First-principles data

Task: estimate the ωB97X-D3(BJ) result for the entrance-channel complex of the gas-phase Co(CH2CHCH2)(CO)3 + AlH(CH3)2 → CoH(CO)3 + Al(CH2CHCH2)(CH3)2 exchange reaction (calculated as a singlet).
Answer: Al-C distance (bond that the reaction forms) 3.07 Å and Al-C Mayer bond order (bond that the reaction forms) 0.04

Q: What does ωB97X-D3(BJ) give for the reactant complex of the gas-phase ligand exchange YCp3 + Al(CH3)3 → Y(CH3)Cp2 + Al(CH3)2Cp (calculated as a singlet)?
A: The Al-C distance (bond that the reaction forms) is 2.45 Å and the Al-C Mayer bond order (bond that the reaction forms) is 0.28.

Task: estimate the ωB97X-D3(BJ) result for the transition state of the gas-phase ligand exchange NiCp(NO) + Al(CH3)3 → Ni(CH3)(NO) + Al(CH3)2Cp (step 1 of the 2-step path with 2S+1 = 1) (remark: spin-contaminated).
Answer: Al-C distance (bond that the reaction forms) 2.70 Å and Al-C Mayer bond order (bond that the reaction forms) 0.21

Task: estimate the ωB97X-D3(BJ) result for the gas-phase protolysis Al(C2H5)2Cl + HCl → Al(C2H5)Cl2 + C2H6.
Answer: Al-C distance (reacting bond in the first reactant) 1.95 Å, Al-C Mayer bond order (reacting bond in the first reactant) 1.06, Hirshfeld charge on the Al in the first reactant 0.56 e, H-Cl distance (reacting bond in the second reactant) 1.28 Å and H-Cl Mayer bond order (reacting bond in the second reactant) 0.99

Task: estimate the ωB97X-D3(BJ) result for the reactant complex of the gas-phase ligand exchange WH(CH3)5 + AlH3 → WH2(CH3)4 + AlH2(CH3) (singlet).
Answer: Al-C distance (bond that the reaction forms) 2.85 Å and Al-C Mayer bond order (bond that the reaction forms) 0.09

Task: estimate the ωB97X-D3(BJ) result for AlH(C2H5)2 + SiH4 → AlH2(C2H5) + SiH3CH2CH3 (gas-phase ligand exchange).
Answer: Al-C distance (reacting bond in the first reactant) 1.96 Å, Al-C Mayer bond order (reacting bond in the first reactant) 1.03, Hirshfeld charge on the Al in the first reactant 0.54 e, Si-H distance (reacting bond in the second reactant) 1.48 Å, Si-H Mayer bond order (reacting bond in the second reactant) 0.96 and Hirshfeld charge on the Si in the second reactant 0.29 e

Q: What does ωB97X-D3(BJ) give for the transition state of the gas-phase protolysis AlH(CH3CH(CH3)O)(CH3) + H2 → AlH2(CH3CH(CH3)O) + CH4 (singlet path)?
A: The Al-C distance (breaking bond) is 2.10 Å, the Al-C Mayer bond order (breaking bond) is 0.67, the H-H distance (breaking bond) is 1.07 Å, the H-H Mayer bond order (breaking bond) is 0.38, the Al-H distance (forming bond) is 1.75 Å and the Al-H Mayer bond order (forming bond) is 0.48.

Task: estimate the ωB97X-D3(BJ) result for the gas-phase conversion of Al(CH3)3 to Al(CH3)2(PH2) via protonolysis by PH3 with release of CH4.
Answer: Al-C distance (reacting bond in the first reactant) 1.96 Å, Al-C Mayer bond order (reacting bond in the first reactant) 1.05, Hirshfeld charge on the Al in the first reactant 0.59 e, H-P distance (reacting bond in the second reactant) 1.42 Å and H-P Mayer bond order (reacting bond in the second reactant) 0.98